First-principles data

When InGaBAlSb4 (Pm, no. 6) is calculated with r²SCAN, the mean distance from the Sb site to its first shell of neighbours is 2.577 Å.
We ran RPA@r²SCAN on Ti2GaN (titanium gallium nitride) (R3m, no. 160) and found that its formation energy is -1.2 eV/atom.
When In2Al5Sb7 (indium aluminum antimonide) (R3m, no. 160) is calculated with PET-MAD-S 1.6 (machine-learned potential), the shear modulus (Hill average) is 23.89 GPa, the Young's modulus (Hill average) is 61.52 GPa, the elastic constant C11 is 84.83 GPa, the elastic constant C12 is 32.34 GPa, the elastic constant C13 is 26.79 GPa and the elastic constant C33 is 93.45 GPa.
We ran OFR2 on CaIn2Si2 (P-3m1) and found that its volume is 24 Å³/atom.
We ran PBEsol+D3(BJ) on Ca3MgCu2 intermetallic (P4/mmm, no. 123) ((100) biaxial strain, ε = -0.5%) and found that its density of states within about 0.2 eV of the Fermi level is 0.827 states/eV per atom.
We ran GGA-PBEsol on Sn4CdPbS2Te4 (Cm, no. 8) (remark: without LO-TO splitting) and found that its highest zone-center phonon frequency is 188 cm-1.
When W5MoN6 (tungsten molybdenum nitride) (P-6m2, no. 187) is calculated with r²SCAN, the formation energy is -0.2 eV/atom.
We ran HSEsol on SnGe2C (R3m, no. 160) and found that its density of states within about 0.2 eV of the Fermi level is 0.019 states/eV per atom.
When NiCuAl2 intermetallic (Fm-3m, no. 225) is calculated with HSE12s, the density of states within about 0.2 eV of the Fermi level is 0.173 states/eV per atom, the mean Fermi velocity is 13.63 10⁵ m/s, the shear modulus (Hill average) is 69.79 GPa, the Young's modulus (Hill average) is 180.7 GPa, the elastic constant C11 is 190.8 GPa and the elastic constant C12 is 124.7 GPa.
When Ta3Ir intermetallic (Pm-3n, no. 223) is calculated with BEEF-vdW, the density of states within about 0.2 eV of the Fermi level is 0.396 states/eV per atom, the shear modulus (Hill average) is 126.1 GPa, the Young's modulus (Hill average) is 322.4 GPa, the elastic constant C11 is 494.6 GPa, the elastic constant C12 is 116.4 GPa and the elastic constant C44 is 95.63 GPa.
When BaHfAs2O8 (C2/m, no. 12) (at the lattice parameters of BaTiAs2O8) is calculated with GGA-PBEsol, the lowest optical phonon at the zone centre (negative if imaginary) is -37.20 cm⁻¹, the mean electronic relative permittivity is 3.394 and the long-wavelength refractive index (mean over directions) is 1.842.
We ran HSE06 on ordered Hg0.4Zn0.6S (R3m, no. 160) ([11-20] axis strained by +2%, remaining dimensions unchanged) and found that its mean distance to the nearest neighbour is 2.399 Å, its shortest distance from S to its first shell of neighbours is 2.346 Å and its longest distance from S to its first shell of neighbours is 2.542 Å.
When MgCoB (magnesium cobalt boride) (P4/nmm, no. 129) is calculated with GGA-PBEsol, the density of states within about 0.2 eV of the Fermi level is 0.219 states/eV per atom, the shear modulus (Hill average) is 80.45 GPa, the Young's modulus (Hill average) is 193.3 GPa, the elastic constant C11 is 243.5 GPa, the elastic constant C12 is 79.68 GPa and the elastic constant C13 is 72.71 GPa.
We ran r²SCAN on ordered Sn0.125Si0.875 (P-4m2, no. 115) ((001) biaxial strain, ε = +1%) and found that its lattice constant a is 3.979 Å, its lattice constant c is 11.10 Å, its density is 2.978 g/cm³, its mean distance to the nearest neighbour is 2.405 Å, its shortest distance from Sn to its first shell of neighbours is 2.551 Å and its longest distance from Sn to its first shell of neighbours is 2.551 Å.
When Cd2GeSiAs4 (I-42m, no. 121) is calculated with PET-MAD-S 1.6 (machine-learned potential), the formation energy is -0.1 eV/atom.
We ran r²SCAN on Y2PtAg intermetallic (Fm-3m, no. 225) and found that its density of states within about 0.2 eV of the Fermi level is 0.608 states/eV per atom, its mean Fermi velocity is 5.762 10⁵ m/s, its shear modulus (Hill average) is 33.27 GPa, its Young's modulus (Hill average) is 89.55 GPa, its elastic constant C11 is 140.9 GPa and its elastic constant C12 is 74.81 GPa.
When MoPt2 intermetallic (I4/mmm, no. 139) is calculated with r²SCAN, the density is 17.39 g/cm³, the mean distance to the nearest neighbour is 2.738 Å, the lattice constant a is 3.353 Å, the lattice constant c is 8.256 Å and the mean distance from the Mo site to its 10 nearest neighbours is 2.742 Å.
When Y2Pt3PdSi2 (yttrium platinum palladium silicide) (P3m1, no. 156) (at the lattice parameters of Y2Pt3PdGa2) is calculated with r²SCAN, the density of states within about 0.2 eV of the Fermi level is 0.426 states/eV per atom.
When Mo4S2Se5Te (P3m1, no. 156) is calculated with GFN1-xTB (tight binding) (remark: doubtful: it relaxed to a cell whose proportions differ from the given one's by over 8%), the volume is 19 Å³/atom.
We ran LDA on BiTeS2 (C2) (remark: doubtful: the gap is so narrow that the bands may be inverted) and found that its hole mass (harmonic mean over directions) is 0.483 m_e.
When Cu2GaBS4 (I-4) is calculated with PET-OMAD-S+D3(BJ) (machine-learned potential), the formation energy is -0.6 eV/atom.
When wurtzite BeO (P63mc) (-1% biaxial strain in the (10-10) plane) is calculated with r²SCAN+D3(BJ), the energy relative to the unstrained cell is 2.476 meV/atom and the mean in-plane stress, positive in tension is -5.378 GPa.
We ran HSE06 on RbSrH2F (P4/mmm, no. 123) (at the lattice parameters of RbCaH2F) and found that its mean distance to the nearest neighbour is 2.435 Å and its mean distance from the Sr site to its 6 nearest neighbours is 2.253 Å.
When Hf5TiS6 (hafnium titanium sulfide) (P-62m, no. 189) ((0001) biaxial strain, ε = +1%) is calculated with r²SCAN-L, the density of states within about 0.4 eV of the Fermi level is 0.147 states/eV per atom, the energy relative to the unstrained cell is 2.391 meV/atom and the mean in-plane stress, positive in tension is 2.652 GPa.